Simulation summary

a 5-layer stack of BN in Ab Bc Ca Ac Cb stacking, sites lettered from the bottom, anions in capitals / DFT (LDA) (remark: not checked against measurements) / ⟨φ⟩_2 − ⟨φ⟩_1 (layer averages of the electrostatic potential at the atoms, numbered from the lowest layer) 163.6 mV / ⟨φ⟩_3 − ⟨φ⟩_2 (layer averages of the electrostatic potential at the atoms, numbered from the lowest layer) 145.7 mV / ⟨φ⟩_4 − ⟨φ⟩_3 (layer averages of the electrostatic potential at the atoms, numbered from the lowest layer) 7.0 mV / ⟨φ⟩_5 − ⟨φ⟩_4 (layer averages of the electrostatic potential at the atoms, numbered from the lowest layer) 129.4 mV